First-principles data

* reaction Ru(CH2CHCHCH2)(PhEt)(g) + 8/7 chd(g) → Ru(s) + PhEt(g) + 38/21 C6H6(g) + 15/7 H2(g), PhEt: ethylbenzene, chd: 1,3-cyclohexadiene: optB88-vdW//rev-vdW-DF2 (remark: this method missed its lab check, putting depositions too far uphill) electronic contribution to the reaction energy -1.68 eV, Gibbs reaction energy at 200 °C, all gases at 1 bar each -3.82 eV, Gibbs reaction energy at 300 °C, all gases at 1 bar each -4.18 eV, Gibbs reaction energy at 400 °C, all gases at 1 bar each -4.55 eV
* monoclinic ZrO2 in P21/c, Ca on Zr's site, net spin 0 μB at charge 0 and 1 μB at charge -1: HISS (remark: one charge is never the lowest (negative U); the carrier changes its orbital on the way; one vibration describes it poorly; the host also self-traps holes; from an extrapolated curve; such barriers missed their lab check, and real ones can be far lower) Marcus activation energy for hole capture by the defect in charge state -1 0.20 eV
* product complex of the gas-phase protolysis MoH2Cp2 + N2H4 → MoH2(NH2NH)Cp + CpH, multiplicity: singlet: ωB97M-V//ωB97X-D3(BJ) (remark: not checked against measurements) relative enthalpy at 298 K (vs. separated reactants) 99.8 kJ mol⁻¹
* amorphous Si3N4 with 4.3 NH2 and 4.3 NH per nm², reaction [C2H3O2]* + Ru(EtCp)2 → EtCp* + [C2H3O2]Ru(EtCp) (Ru(EtCp)2 = bis(ethylcyclopentadienyl)ruthenium) at a full inhibitor layer of acetic acid (bound by AcOH + NH2* → C2H3O2* + NH3; 4.3 per nm²), less one molecule per cell,, 1.16 nm² cell: ωB97M-V//r2SCAN+rVV10 (remark: not checked against measurements; from a constrained structure, not a true saddle; its edge-sharing tetrahedra may be unusually reactive; one patch of a glass that a learned potential made; the slab has a lower form) energy of the transition state with respect to the separated reactants 4.45 eV, activation energy from the adsorbed state 5.58 eV